Simulation summary

LDA run on delafossite AgAlO2 [R-3m], (11-20) surface, 4.3 Å film (remark: doubtful: it includes the strain energy of another functional's geometry) finished: surface energy per unit area = 1.70 J m-2
LDA run on corundum-type Ga₂O₃ (0001) surface, t_film = 4.5 Å (remark: doubtful: it includes the strain energy of another functional's geometry) finished: surface energy per unit area = 1.52 J m-2